DFT results

formula, case, functional, remark, core-level C 1s binding-energy shift (relative to C bonded to 3 C and Sr in gaseous Sr(C5Me5)2) [eV]
(101) face of alpha-cristobalite SiO₂ carrying 4.9 hydroxyls per square nanometre as single silanols, "C atom (in C10H15Sr; bonded to 3 C and Sr; one of 5 alike) of reacted Sr(C5Me5)2 (split into C10H15Sr (on O) and C10H16 (with H from the slab, with no bond to the surface)), at a coverage of 0.61/nm²", HSE06 ΔSCF on r2SCAN+rVV10 geometries, not checked against measurements; other products may be lower, -0.26